1. Al2BaSe2Te2 in Cccm, No. 66: mBEEF ΔHf -1.27 eV per atom
2. ordered Cd0.25Zn0.75Se0.5Te0.5 in Amm2, No. 38: PBEsol ΔHf -0.49 eV per atom